DFT results

| Crystal | Symmetry | expt. | Theory | Remark | Formation energy per atom [eV/atom] |
|---|---|---|---|---|---|
| Cu3Ru2 | I4/mmm | - | r2SCAN+D3(BJ) | - | 0.30 |
| Sr2SiO4 | I4/mmm | Sr2SiO4 (phase not stated): formation enthalpy = -2304.5 kJ/mol, or -3.4121 eV/atom (298 K) | HSE06 hybrid DFT | - | -2.92 |
| LiNaK2SSe | Pmm2 | - | vdW-DF-C09 | - | -1.32 |
| GaNi2Cd | P4/mmm | - | WC | - | -0.24 |
| PbAlPt | F-43m | - | RPA@r2SCAN | - | -0.41 |
| TiAl2MgO6 | R-3 | - | vdW-DF-C09 | doubtful: it includes the strain energy of another functional's geometry | -3.28 |
| Sn4Si3Ge3 | Cm | - | DFT (PBEsol) | - | 0.08 |
| MgCd5S4Te2 | P3m1 | - | r2SCAN meta-GGA | - | -0.83 |
| RhLaH6 | R-3m | - | DFT (PBEsol) | - | -0.52 |
| Cd3ZnTe4 | Pmm2 | - | HSE06 hybrid DFT | - | -0.60 |
| PtSrTeO6 | P312 | - | MACE-MPA-0 (machine-learned potential) | - | -1.61 |
| GaCoFeV | F-43m | - | DFT-LDA | - | -0.36 |
| Mg3Ir2Rh | P4/mmm | - | RPA@r2SCAN | - | -0.31 |
| WSrCd2O6 | C2/m | - | HSE06 hybrid DFT | - | -1.89 |
| ScPdAg | Cmcm | - | optB88-vdW | doubtful: it includes the strain energy of another functional's geometry | -0.63 |
| WVTi2N2 | P4mm | - | PET-MAD-S 1.6 (machine-learned potential) | - | -0.60 |
| PdCoNbSi2 | I-4m2 | - | r2SCAN+rVV10 | doubtful: it includes the strain energy of another functional's geometry | -0.44 |
| PbFe2Sr3O9 | P-3m1 | - | DFT (PBEsol) | doubtful: it relaxed to a cell whose proportions differ from the given one's by over 8% | -1.92 |
| ZrInTe | P4/nmm | - | r2SCAN+SOC | - | -0.38 |
| In2Co | P4/mmm | - | r2SCAN+rVV10 | - | 0.04 |
| LaScCu2O4 | P-3m1 | - | AM05 | - | -2.17 |
| AlNiZnHf | F-43m | - | DFT (PBEsol) | - | -0.43 |
| ZnYPO | R-3m | - | r2SCAN-L | doubtful: it includes the strain energy of another functional's geometry | -2.03 |
| KCN | Pnma | KCN (Fm-3m): formation enthalpy = -28.1 kcal/mol, or -0.406 eV/atom (298 K) | DFT-LDA | doubtful: it includes the strain energy of another functional's geometry | -0.16 |